## Y3Ni6Zn5 [Immm]
r2SCAN, with independent particles results
imaginary refractive index k of the film at 248 nm: 1.94
real part of the film's complex refractive index at 248 nm: 1.35